Hf2Pb [I4/mcm]; PBEsol; volume per atom: 22.5 Å3/atom
AuInTe2 [R3m]; PBEsol; volume per atom: 32.7 Å3/atom